Calculated properties

[transition-state theory on r²SCAN+rVV10] amorphous HfO2 with 6.7 OH per nm², reaction O-H* + MoCl5 → O-MoCl4* + HCl at a full inhibitor layer of 3-hexyne (bound by hexyne + H* → C6H11*; 2.5 per nm²), less one molecule per cell,, 1.19 nm² cell, gas at 10 Pa (remark: not checked against measurements; from a constrained structure, not a true saddle; one patch of a glass that a learned potential made; the true top may be higher; with estimated vibrations): log10 of the net rate per site in s⁻¹ at 250 °C, ignoring competing reactions = 4.1, log10 of the net rate per site in s⁻¹ at 400 °C, ignoring competing reactions = 4.1, log10 of the net rate per site in s⁻¹ at 550 °C, ignoring competing reactions = 4.0